Computed values

We ran DFT (r2SCAN) on K2NaInBr4 (space group P2/m) (remark: doubtful) and found that its mh* (harmonic average over directions) is 1.224 m_0. When WCo (space group Pmma, no. 51) (+0.75% biaxial strain in the (001) plane) is calculated with DFT (r2SCAN), the D(E) averaged from about 0.2 eV below to about 0.2 eV above EF is 0.818 states/eV per atom, the mean magnitude of the group velocity on the Fermi surface is 3.944 10⁵ m/s, the strain energy is 2.556 meV per atom and the direction-averaged in-plane stress σip (positive for tension) is 4.209 GPa. We ran DFT-PBEsol on NaBaHgAs (space group F-43m) and found that its atomic volume is 28.2 Å^3/atom. When BaPdSiGe2 (space group I4mm, no. 107) (+3% biaxial strain in the (100) plane, other dimensions held) is calculated with MACE-MPA-0 (machine-learned potential), the lowest Γ-point phonon frequency excluding acoustic modes (imaginary reported as negative) is 80.85 cm⁻¹.